Simulation summary

1. (10-11)-oriented V3MoO6 surface [R3, #146], top layer O, then V, O and Mo and, on the other side, top layer O, then V, O and V: r2SCAN+U mean surface energy 2.00 J/m², filled surface states above valence top 0.27 eV, mean tensile surface stress averaged over directions -0.1 N/m
2. SrY2Si3O10 [P-1], Sr vacancy: r2SCAN with HSE06 band edges zero phonon line (electron capture at charge -1) 4.95 eV, relaxation energy (electron capture at charge -1) 1.40 eV, mean phonon energy (electron capture at charge -1) 69 meV, lower bound on the Huang Rhys factor (electron capture at charge -1) 20.3, classical barrier to nonradiative capture (electron capture at charge -1) 2.24 eV, emission peak if radiative (electron capture at charge -1) 3.55 eV